First-principles data

We ran r2SCAN meta-GGA on Zr₆CN₅ [P-3m1, #164] and found that its cell length a is 3.262 Å and its unit cell dimension c is 15.95 Å. We ran SevenNet-l3i5+D3(BJ) (machine-learned potential) on ordered Al₀.₅Ga₀.₅As [P3m1, #156] and found that its volume per atom is 23 Å³/atom. When the (110) face of aluminum (8.5 Å thick) is calculated with r2SCAN meta-GGA (remark: doubtful: it includes the strain energy of another functional's geometry), the specific surface energy is 1.1 J m-2. As measured, Al (Fm-3m) has a mean surface energy of 1.1 J/m² (300 K, approximate). When the (100) face of GeSc₂Te₄ [I-4m2, #119] (8.7 Å thick) is calculated with HSE06 hybrid DFT, the theoretical smallest valence-to-conduction band gap at the same k-point is 1.157 eV. When a neutral Si vacancy in W₂CSi [P6₃/mmc, #194] (32-atom host supercell, chemical potentials taken from the elemental phases) is calculated with GGA-PBE, the formation energy E_f is 0.8 eV. When a neutral Si interstitial in α-zirconium monosilicide [Pnma, #62] (32-atom cell, Zr-rich growth conditions) is calculated with r2SCAN meta-GGA (remark: doubtful: it includes the strain energy of another functional's geometry), the formation energy E_f is 6.2 eV. We ran DFT-LDA on Al-site Si (site 2 of 3) in Al₅Mo [P6₃22, #182] (1 out of 30) (remark: doubtful: it includes the strain energy of another functional's geometry) and found that its substitution energy E_sub is 0.5 eV. When the (100) face of bismuth oxytelluride [I4/mmm, #139] (3.9 Å thick) is calculated with PET-MAD-S 1.6 (machine-learned potential), the specific surface energy is 0.4 J m-2. We ran GGA-PBEsol on the (11-20) surface of AuSbTe2 [R3m] (4.2 Å film) and found that its specific surface energy is 0.4 J m-2. When the (110) face of aluminum arsenide (6.0 Å thick) is calculated with r2SCAN+D3(BJ) (remark: doubtful: it includes the strain energy of another functional's geometry), the specific surface energy is 1.1 J m-2. We ran SevenNet-0 (machine-learned potential) on CuCoBa₂O₆ [P-3m1, #164] (remark: doubtful: the cell and its end members may not have kept one structure) and found that its BaCoO₃–BaCuO₃ mixing energy (P63/mmc endmembers as reference) is -8.489 meV per atom. When InYSi₂O₇ [C2, #5] is calculated with GGA-PBEsol, the mean separation ⟨d⟩ between yttrium and its 6 closest neighbors is 2.261 Å and the mean separation ⟨d⟩ between indium and its 6 closest neighbors is 2.175 Å. When BST50 [I4mm, #107] is calculated with rigid-ion Morse (force field) (remark: doubtful), the volume per atom is 12 Å³/atom. We ran DFT-LDA on the (111) face of fluorite-type CuAl₂ (9.9 Å thick) (remark: doubtful: it includes the strain energy of another functional's geometry) and found that its specific surface energy is 1.4 J m-2. We ran GGA-PBE on a neutral Si vacancy (site 1 of 2) in ZrHfSi₂O₈ [I-4, #82] (simulation box of 24 atoms) and found that its mean radial shift ⟨Δr⟩ of the defect's first neighbours (negative if inward) is 0.212 Å and its maximum host-atom displacement Δr_max is 0.223 Å. When As-site C in omeiite (OsAs₂) (1 out of 16) is calculated with GGA-PBEsol, the substitution energy E_sub is 3.9 eV.